Calculated properties

When K3Tl2InI6 in Cm is calculated with MS2 (remark: doubtful: it includes the strain energy of another functional's geometry), the enthalpy of mixing ΔH_mix from the R3m end members KTlI2 and KInI2 is -0.008 meV atom⁻¹.